Simulation summary

Compound	System	Theory	Force pulling the departing fragment back (at 98.8 fs) [eV/Å]	Force pulling the departing fragment back (at 119.8 fs) [eV/Å]	Force pulling the departing fragment back (at 143.8 fs) [eV/Å]	Force pulling the departing fragment back (at 173.8 fs) [eV/Å]	Force pulling the departing fragment back (at 205.3 fs) [eV/Å]	Force pulling the departing fragment back (at 238.3 fs) [eV/Å]
originally bare monoclinic HfO2(-111) to which HCl has been added at 3.1 per nm²	recoil ejection of HfCl from the surface, centre-of-mass kick of 25.35 eV on HfCl along the outward normal, anchored by 5 Hf-O bonds, Hf 2.47 Å under the highest atom, 1.31 nm² cell, 0 K, one trajectory, fragment defined as the kicked atoms plus attached ligands, excluding any that came off	r2SCAN molecular dynamics	2.40	2.10	4.73	0.40	0.45	0.57